{"formula": "fluorinated monoclinic HfO2(001), with 7.6 bridging F per nm², then modified (added HF: 0.9 per nm²)", "case": "recoil ejection of HfF3 from the surface, kick along the outward normal to the group HfF3 as a whole with ligands that it shared with its neighbours, which has 4 Hf-O and 2 F-Hf bonds to the surface and whose Hf lies 1.74 Å below the highest atom, 1.06 nm² cell at 0 K, one trajectory after a recoil of 11.89 eV, the departing fragment being the kicked atoms with any ligands that hung on them, less any that have broken away", "xc": "r²SCAN molecular dynamics", "remark": "may be off, as the trajectory didn't conserve energy well", "kinetic energy of the departing fragment along the surface normal at t = 218.21 fs [eV]": 0.46, "kinetic energy of the departing fragment along the surface normal at t = 300.71 fs [eV]": 0.44, "kinetic energy of the departing fragment along the surface normal at t = 419.23 fs [eV]": 0.23}